Relaxed structures from a DFT study of an ordered alloy with Sc on 1 of 16 Ru sites in Ru (P63/mmc); neutral Ru15Sc cell of symmetry P-6m2, in tension along [0001]

They can include metastable forms, forms that only their symmetry keeps from distorting, and reference structures, such as a clean host or a free molecule. Many lattices were held, and may come from another functional.

The crystal with its guest (Ru15Sc), relaxed in r2SCAN with the lattice free:
{"group": "P-6m2", "cell": {"a": 5.434, "c": 8.63}, "sites": [["Ru", "1b", 0, 0, 0.5], ["Ru", "2i", "2/3", "1/3", 0.2462], ["Ru", "3j", 0.5012, 0.0024, 0], ["Ru", "3k", 0.5041, 0.0083, 0.5], ["Ru", "6n", 0.1693, 0.3386, 0.2579], ["Sc", "1a", 0, 0, 0]]}

The crystal with its guest (Ru15Sc), relaxed in r2SCAN with its tensile strain held at 1% and its other strains free:
{"group": "P-6m2", "cell": {"a": 5.421, "c": 8.717}, "sites": [["Ru", "1b", 0, 0, 0.5], ["Ru", "2i", "2/3", "1/3", 0.2459], ["Ru", "3j", 0.5011, 0.0022, 0], ["Ru", "3k", 0.504, 0.0081, 0.5], ["Ru", "6n", 0.1693, 0.3386, 0.2585], ["Sc", "1a", 0, 0, 0]]}

The crystal with its guest (Ru15Sc), relaxed in r2SCAN with its tensile strain held at 2.5% and its other strains free:
{"group": "P-6m2", "cell": {"a": 5.403, "c": 8.846}, "sites": [["Ru", "1f", "2/3", "1/3", 0.5], ["Ru", "2h", "1/3", "2/3", 0.2452], ["Ru", "3j", 0.1676, 0.3352, 0], ["Ru", "3k", 0.1705, 0.341, 0.5], ["Ru", "6n", 0.328, 0.164, 0.2597], ["Sc", "1e", "2/3", "1/3", 0]]}

The crystal with its guest (Ru15Sc), relaxed in r2SCAN with its tensile strain held at 5% and its other strains free:
{"group": "P-6m2", "cell": {"a": 5.376, "c": 9.062}, "sites": [["Ru", "1b", 0, 0, 0.5], ["Ru", "2i", "2/3", "1/3", 0.2435], ["Ru", "3j", 0.5006, 0.0011, 0], ["Ru", "3k", 0.5036, 0.0073, 0.5], ["Ru", "6n", 0.1694, 0.3388, 0.2621], ["Sc", "1a", 0, 0, 0]]}

The crystal with its guest (Ru15Sc), relaxed in r2SCAN with its tensile strain held at 7.5% and its other strains free:
{"group": "P-6m2", "cell": {"a": 5.353, "c": 9.277}, "sites": [["Ru", "1f", "2/3", "1/3", 0.5], ["Ru", "2h", "1/3", "2/3", 0.2396], ["Ru", "3j", 0.1667, 0.3333, 0], ["Ru", "3k", 0.1702, 0.3403, 0.5], ["Ru", "6n", 0.3281, 0.164, 0.2655], ["Sc", "1e", "2/3", "1/3", 0]]}

The crystal with its guest (Ru15Sc), relaxed in r2SCAN with its tensile strain held at 10% and its other strains free:
{"group": "P-6m2", "cell": {"a": 5.329, "c": 9.493}, "sites": [["Ru", "1b", 0, 0, 0.5], ["Ru", "2i", "2/3", "1/3", 0.2314], ["Ru", "3j", 0.0012, 0.5006, 0], ["Ru", "3k", 0.5038, 0.0075, 0.5], ["Ru", "6n", 0.1684, 0.3368, 0.2696], ["Sc", "1a", 0, 0, 0]]}

The crystal with its guest (Ru15Sc), relaxed in r2SCAN with its tensile strain held at 15% and its other strains free:
{"group": "P-6m2", "cell": {"a": 5.283, "c": 9.925}, "sites": [["Ru", "1b", 0, 0, 0.5], ["Ru", "2i", "2/3", "1/3", 0.2186], ["Ru", "3j", 0.003, 0.5015, 0], ["Ru", "3k", 0.5056, 0.0112, 0.5], ["Ru", "6n", 0.167, 0.334, 0.2794], ["Sc", "1a", 0, 0, 0]]}

The crystal with its guest (Ru15Sc), relaxed in r2SCAN with its tensile strain held at 17.5% and its other strains free:
{"group": "P-6m2", "cell": {"a": 5.262, "c": 10.141}, "sites": [["Ru", "1b", 0, 0, 0.5], ["Ru", "2i", "2/3", "1/3", 0.2148], ["Ru", "3j", 0.0032, 0.5016, 0], ["Ru", "3k", 0.5066, 0.0132, 0.5], ["Ru", "6n", 0.1663, 0.3326, 0.2838], ["Sc", "1a", 0, 0, 0]]}

The crystal with its guest (Ru15Sc), relaxed in r2SCAN with its tensile strain held at 12.5% and its other strains free:
{"group": "P-6m2", "cell": {"a": 5.306, "c": 9.709}, "sites": [["Ru", "1b", 0, 0, 0.5], ["Ru", "2i", "2/3", "1/3", 0.224], ["Ru", "3j", 0.0023, 0.5012, 0], ["Ru", "3k", 0.5047, 0.0094, 0.5], ["Ru", "6n", 0.1677, 0.3354, 0.2747], ["Sc", "1a", 0, 0, 0]]}

The crystal with its guest (Ru15Sc), relaxed in PBEsol with the lattice free:
{"group": "P-6m2", "cell": {"a": 5.408, "c": 8.595}, "sites": [["Ru", "1b", 0, 0, 0.5], ["Ru", "2i", "2/3", "1/3", 0.2465], ["Ru", "3j", 0.501, 0.0021, 0], ["Ru", "3k", 0.5037, 0.0074, 0.5], ["Ru", "6n", 0.169, 0.338, 0.2573], ["Sc", "1a", 0, 0, 0]]}

The crystal with its guest (Ru15Sc), relaxed in PBEsol with its tensile strain held at 1% and its other strains free:
{"group": "P-6m2", "cell": {"a": 5.395, "c": 8.681}, "sites": [["Ru", "1b", 0, 0, 0.5], ["Ru", "2i", "2/3", "1/3", 0.2463], ["Ru", "3j", 0.501, 0.0019, 0], ["Ru", "3k", 0.5036, 0.0072, 0.5], ["Ru", "6n", 0.169, 0.3381, 0.258], ["Sc", "1a", 0, 0, 0]]}

The crystal with its guest (Ru15Sc), relaxed in PBEsol with its tensile strain held at 2.5% and its other strains free:
{"group": "P-6m2", "cell": {"a": 5.377, "c": 8.809}, "sites": [["Ru", "1b", 0, 0, 0.5], ["Ru", "2i", "2/3", "1/3", 0.2457], ["Ru", "3j", 0.5008, 0.0017, 0], ["Ru", "3k", 0.5034, 0.0069, 0.5], ["Ru", "6n", 0.169, 0.3381, 0.2591], ["Sc", "1a", 0, 0, 0]]}

The crystal with its guest (Ru15Sc), relaxed in PBEsol with its tensile strain held at 5% and its other strains free:
{"group": "P-6m2", "cell": {"a": 5.351, "c": 9.024}, "sites": [["Ru", "1b", 0, 0, 0.5], ["Ru", "2i", "2/3", "1/3", 0.2442], ["Ru", "3j", 0.5006, 0.0012, 0], ["Ru", "3k", 0.5032, 0.0064, 0.5], ["Ru", "6n", 0.1691, 0.3383, 0.2613], ["Sc", "1a", 0, 0, 0]]}

The crystal with its guest (Ru15Sc), relaxed in PBEsol with its tensile strain held at 7.5% and its other strains free:
{"group": "P-6m2", "cell": {"a": 5.328, "c": 9.239}, "sites": [["Ru", "1f", "2/3", "1/3", 0.5], ["Ru", "2h", "1/3", "2/3", 0.241], ["Ru", "3j", 0.1668, 0.3336, 0], ["Ru", "3k", 0.1697, 0.3394, 0.5], ["Ru", "6n", 0.3284, 0.1642, 0.2645], ["Sc", "1e", "2/3", "1/3", 0]]}

The crystal with its guest (Ru15Sc), relaxed in PBEsol with its tensile strain held at 10% and its other strains free:
{"group": "P-6m2", "cell": {"a": 5.305, "c": 9.454}, "sites": [["Ru", "1b", 0, 0, 0.5], ["Ru", "2i", "2/3", "1/3", 0.2336], ["Ru", "3j", 0.0008, 0.5004, 0], ["Ru", "3k", 0.5031, 0.0063, 0.5], ["Ru", "6n", 0.1684, 0.3368, 0.2684], ["Sc", "1a", 0, 0, 0]]}

The crystal with its guest (Ru15Sc), relaxed in PBEsol with its tensile strain held at 12.5% and its other strains free:
{"group": "P-6m2", "cell": {"a": 5.281, "c": 9.669}, "sites": [["Ru", "1f", "2/3", "1/3", 0.5], ["Ru", "2h", "1/3", "2/3", 0.2264], ["Ru", "3j", 0.1658, 0.3316, 0], ["Ru", "3k", 0.1702, 0.3403, 0.5], ["Ru", "6n", 0.3309, 0.1654, 0.2727], ["Sc", "1e", "2/3", "1/3", 0]]}

The crystal with its guest (Ru15Sc), relaxed in PBEsol with its tensile strain held at 17.5% and its other strains free:
{"group": "P-6m2", "cell": {"a": 5.235, "c": 10.099}, "sites": [["Ru", "1b", 0, 0, 0.5], ["Ru", "2i", "2/3", "1/3", 0.216], ["Ru", "3j", 0.0029, 0.5014, 0], ["Ru", "3k", 0.5051, 0.0103, 0.5], ["Ru", "6n", 0.167, 0.334, 0.2817], ["Sc", "1a", 0, 0, 0]]}

The crystal with its guest (Ru15Sc), relaxed in PBEsol with its tensile strain held at 15% and its other strains free:
{"group": "P-6m2", "cell": {"a": 5.258, "c": 9.884}, "sites": [["Ru", "1f", "2/3", "1/3", 0.5], ["Ru", "2h", "1/3", "2/3", 0.2204], ["Ru", "3j", 0.1654, 0.3309, 0], ["Ru", "3k", 0.1709, 0.3417, 0.5], ["Ru", "6n", 0.3319, 0.166, 0.2771], ["Sc", "1e", "2/3", "1/3", 0]]}

The crystal with its guest (Ru15Sc), relaxed in PBEsol with its tensile strain held at 13.65% and its other strains free:
{"group": "P-6m2", "cell": {"a": 5.27, "c": 9.768}, "sites": [["Ru", "1b", 0, 0, 0.5], ["Ru", "2i", "2/3", "1/3", 0.2235], ["Ru", "3j", 0.0021, 0.5011, 0], ["Ru", "3k", 0.5038, 0.0077, 0.5], ["Ru", "6n", 0.1677, 0.3354, 0.2748], ["Sc", "1a", 0, 0, 0]]}

The crystal with its guest (Ru15Sc), relaxed in RPBE with the lattice free:
{"group": "P-6m2", "cell": {"a": 5.498, "c": 8.735}, "sites": [["Ru", "1f", "2/3", "1/3", 0.5], ["Ru", "2h", "1/3", "2/3", 0.2462], ["Ru", "3j", 0.1679, 0.3357, 0], ["Ru", "3k", 0.1708, 0.3416, 0.5], ["Ru", "6n", 0.3279, 0.1639, 0.258], ["Sc", "1e", "2/3", "1/3", 0]]}

The crystal with its guest (Ru15Sc), relaxed in RPBE with its tensile strain held at 1% and its other strains free:
{"group": "P-6m2", "cell": {"a": 5.485, "c": 8.822}, "sites": [["Ru", "1b", 0, 0, 0.5], ["Ru", "2i", "2/3", "1/3", 0.2459], ["Ru", "3j", 0.5011, 0.0022, 0], ["Ru", "3k", 0.504, 0.0081, 0.5], ["Ru", "6n", 0.1694, 0.3388, 0.2587], ["Sc", "1a", 0, 0, 0]]}

The crystal with its guest (Ru15Sc), relaxed in RPBE with its tensile strain held at 2.5% and its other strains free:
{"group": "P-6m2", "cell": {"a": 5.468, "c": 8.953}, "sites": [["Ru", "1b", 0, 0, 0.5], ["Ru", "2i", "2/3", "1/3", 0.2452], ["Ru", "3j", 0.5009, 0.0019, 0], ["Ru", "3k", 0.5038, 0.0077, 0.5], ["Ru", "6n", 0.1694, 0.3388, 0.2599], ["Sc", "1a", 0, 0, 0]]}

The crystal with its guest (Ru15Sc), relaxed in RPBE with its tensile strain held at 5% and its other strains free:
{"group": "P-6m2", "cell": {"a": 5.441, "c": 9.172}, "sites": [["Ru", "1b", 0, 0, 0.5], ["Ru", "2i", "2/3", "1/3", 0.2433], ["Ru", "3j", 0.5006, 0.0012, 0], ["Ru", "3k", 0.5036, 0.0071, 0.5], ["Ru", "6n", 0.1694, 0.3388, 0.2623], ["Sc", "1a", 0, 0, 0]]}

The crystal with its guest (Ru15Sc), relaxed in RPBE with its tensile strain held at 7.5% and its other strains free:
{"group": "P-6m2", "cell": {"a": 5.418, "c": 9.39}, "sites": [["Ru", "1b", 0, 0, 0.5], ["Ru", "2i", "2/3", "1/3", 0.2399], ["Ru", "3j", 0.5001, 0.0001, 0], ["Ru", "3k", 0.5034, 0.0068, 0.5], ["Ru", "6n", 0.1693, 0.3386, 0.2657], ["Sc", "1a", 0, 0, 0]]}

The crystal with its guest (Ru15Sc), relaxed in RPBE with its tensile strain held at 10% and its other strains free:
{"group": "P-6m2", "cell": {"a": 5.395, "c": 9.608}, "sites": [["Ru", "1b", 0, 0, 0.5], ["Ru", "2i", "2/3", "1/3", 0.232], ["Ru", "3j", 0.0009, 0.5005, 0], ["Ru", "3k", 0.5038, 0.0076, 0.5], ["Ru", "6n", 0.1686, 0.3371, 0.2701], ["Sc", "1a", 0, 0, 0]]}

The crystal with its guest (Ru15Sc), relaxed in RPBE with its tensile strain held at 17.5% and its other strains free:
{"group": "P-6m2", "cell": {"a": 5.327, "c": 10.263}, "sites": [["Ru", "1b", 0, 0, 0.5], ["Ru", "2i", "2/3", "1/3", 0.2156], ["Ru", "3j", 0.0029, 0.5015, 0], ["Ru", "3k", 0.5062, 0.0124, 0.5], ["Ru", "6n", 0.1664, 0.3329, 0.2836], ["Sc", "1a", 0, 0, 0]]}

The crystal with its guest (Ru15Sc), relaxed in RPBE with its tensile strain held at 12.5% and its other strains free:
{"group": "P-6m2", "cell": {"a": 5.371, "c": 9.827}, "sites": [["Ru", "1b", 0, 0, 0.5], ["Ru", "2i", "2/3", "1/3", 0.2248], ["Ru", "3j", 0.0019, 0.5009, 0], ["Ru", "3k", 0.5043, 0.0087, 0.5], ["Ru", "6n", 0.1678, 0.3355, 0.2744], ["Sc", "1a", 0, 0, 0]]}

The crystal with its guest (Ru15Sc), relaxed in RPBE with its tensile strain held at 13.7% and its other strains free:
{"group": "P-6m2", "cell": {"a": 5.361, "c": 9.932}, "sites": [["Ru", "1f", "2/3", "1/3", 0.5], ["Ru", "2h", "1/3", "2/3", 0.222], ["Ru", "3j", 0.1655, 0.331, 0], ["Ru", "3k", 0.1714, 0.3428, 0.5], ["Ru", "6n", 0.3318, 0.1659, 0.2767], ["Sc", "1e", "2/3", "1/3", 0]]}

The crystal with its guest (Ru15Sc), relaxed in RPBE with its tensile strain held at 15% and its other strains free:
{"group": "P-6m2", "cell": {"a": 5.349, "c": 10.045}, "sites": [["Ru", "1f", "2/3", "1/3", 0.5], ["Ru", "2h", "1/3", "2/3", 0.2194], ["Ru", "3j", 0.1654, 0.3308, 0], ["Ru", "3k", 0.1718, 0.3437, 0.5], ["Ru", "6n", 0.3325, 0.1663, 0.2791], ["Sc", "1e", "2/3", "1/3", 0]]}
